r²SCAN on HSE06 geometries gives interstitial N in beta-Si3N4 (P63/m) (charge +2, spin 1/2, about Cs symmetry, nucleus: N with 1 N at 1.17 Å and 2 Si at 1.94 Å, part of the defect, 1.17 Å from the atom with the most spin) (remark: in a test radical the isotropic part was over 25% off the all-electron value) an a_iso(¹⁴N) of -3.44 MHz and a ¹⁴N dipolar HFCC A_dip (A∥ = A_iso + 2A_dip) of 9.33 MHz.